Calculated properties

r2SCAN+rVV10 gives 1T-niobium(IV) sulfide an average DOS within approximately ±0.4 eV of the Fermi level of 0.521 states/eV per atom. r2SCAN gives Sr2RuCoSi2 [P-4m2] an average DOS within approximately ±0.4 eV of the Fermi level of 0.544 states/eV per atom. mBEEF predicts that In3Al5N7P [P3m1] has an average DOS within approximately ±0.4 eV of the Fermi level of 0.125 states/eV per atom. PBEsol gives NiAg8In5 [Amm2, orthorhombic] an average DOS within approximately ±0.4 eV of the Fermi level of 0.333 states/eV per atom, an isotropic shear modulus μ (Hill approximation) of 25.15 GPa, a polycrystalline Young's modulus (Hill) of 69.49 GPa and a Hill-averaged Poisson ratio of 0.381.